Calculated properties

Calculations on ordered In0.5Ga0.5Se [R3m, no. 160] (same cell size and shape as InGaS2) with PBE+D3(BJ) yield an average nearest-neighbor distance of 2.515 angstrom and a mean distance between the selenium site and the 3 closest atoms of 2.518 angstrom.
With r2SCAN+rVV10, we obtain for LuTaO4 [I41/amd, no. 141] an average electron effective mass of 0.58 m0.
With GGA-PBEsol, we obtain for CuPt-ordered InP0.5As0.5 a ρ of 5.230 g/cm³, an average nearest-neighbor distance of 2.566 angstrom, a unit cell dimension a of 4.223 angstrom, a lattice parameter c of 20.70 angstrom and a shortest In nearest-neighbor distance of 2.545 angstrom.
With PET-OMat-S (machine-learned potential), we obtain for InGaNAs [P3m1, no. 156] (remark: without LO-TO splitting) a highest optical phonon frequency at Γ of 519 1/cm.